| Formula | Method | Remark | Reaction enthalpy at 298 K [kJ mol⁻¹] |
|---|---|---|---|
| gas-phase reaction Ag(NEtMe) → Ag(NHMe) + C2H4 | ωB97M(2)//PBE0-D3(BJ) | not checked against measurements | 86.9 |